wurtzite cadmium telluride (10-10) (#186), film thickness 11.9 Å | PW91 | ionization energy 5.33 eV [experimental value: CdTe (phase not stated): ionisation energy 5.78 eV (p-type, quoted as hole affinity)]
P-gold(I) bromide, 2D form, 4 monolayers | r2SCAN+D3(BJ) | ionization energy 5.50 eV
ZrTiO4 (Pc), (010) surface, 9.9 Å film | WC | ionization energy 7.47 eV
K2PtF6 (P-3m1), (10-10) surface, 20.4 Å film | PBE | ionization energy 5.81 eV